Computed values

crystal; space group; theory; constant-volume specific heat (Cv, 298 K) [J/g·K]
tetragonal YSF; -; r²SCAN; 0.478
monoclinic C2H12ClNNa2O8P2; P21/m, no. 11; r2SCAN+rVV10; 1.07
rhombohedral Sr6Mn5O15; R32, no. 155; r2SCAN+U; 0.493
BaMnBiF; P4/nmm; r2SCAN+rVV10; 0.228
Mg4HgS5; R3m; r²SCAN; 0.484
(VO)2P2O7; Pbcn; r2SCAN+U; 0.675
monoclinic ordered BeSiAs1.5P0.5; C2, no. 5; r²SCAN; 0.483
Ba3Al2P4; Pnma; r2SCAN+rVV10; 0.347
cubic Au3NbTe4; P-43m, no. 215; r2SCAN+rVV10; 0.162
monoclinic CuSe2O5; C2/c, no. 15; r2SCAN+rVV10; 0.503
CdPdF6; R-3; r²SCAN; 0.495
FeAl2Se3S; P1; r²SCAN; 0.414
cubic ZnMo2O4; Fd-3m, no. 227; r2SCAN+U; 0.419
dashkovaite (C2H6MgO6); -; r2SCAN+rVV10; 1.22
monoclinic SrMg3TiN4; Cm, no. 8; r²SCAN; 0.635
CeVO4Cl; C2/m; r²SCAN; 0.479